Computed values

## amorphous SiO2 with 4.1 OH per nm², reaction W(CO)6 → W(CO)5* + CO, 1.45 nm² cell
r²SCAN+rVV10 results
remark: one patch of a glass that a learned potential made; the slab has a lower form
Bader partial charge on the reacting O atom in the transition-state structure: -1.48 e
Bader partial charge on the reacting W atom in the transition-state structure: 1.64 e
Bader partial charge on the reacting C atom in the transition-state structure: 1.16 e